Computed values

- Ni3FeSe4 in P-43m: r²SCAN mean Bader effective charge QB of Ni 0.40 e, mean Bader effective charge QB of Fe 0.76 e, mean Bader effective charge QB of Se -0.49 e
- KLiPa2S5 in I4/mcm: r²SCAN effective mass of electrons in the (001) plane 7.1 m₀, me* along c 9.2 m₀
- La6MnSn2S14 in P3: r²SCAN effective mass of electrons in the (001) plane 7.2 m₀, me* along c 1.6 m₀
- Pb2MnTeO6 in Fm-3m: r²SCAN Néel temperature TN 54 K, T_ord (mean field) 119 K, Weiss constant θ -290 K, total magnon bandwidth W_mag 23 meV, highest magnon speed 14 km s⁻¹, velocity of the slowest spin waves 4.2 km s⁻¹
- IrSiS in P21/c: r²SCAN elastic constant C11 290 GPa, elastic constant C12 85.5 GPa, elastic constant C13 102 GPa, elastic constant C22 375 GPa, elastic constant C23 90.7 GPa, elastic constant C33 321 GPa
- TlSO2Br in Pmmn: r2SCAN+rVV10 effective mass of electrons 0.89 m₀
- Nb8Ga in Fmmm: r²SCAN imaginary part of the dielectric constant due to interband transitions at 3 eV 15, imaginary part of the dielectric constant due to interband transitions at 5 eV 15
- YRu4B4 in I4_1/acd: r²SCAN E_f -0.53 eV atom⁻¹